Computed values

1. HfZr₃O (space group Pm3̄m, #221): r²SCAN magnetic moment 0.0 μB per atom
2. Na2LiTi3C3 (space group Cmcm): r²SCAN magnetic moment 0.0 μB per atom